When Mo4TeS7 (space group R3m) is calculated with r2SCAN+rVV10, the formation energy is -0.95 eV per atom.
When monoclinic Zr2S2SeTe (space group Cm) is calculated with rev-vdW-DF2, the formation energy is -1.42 eV per atom.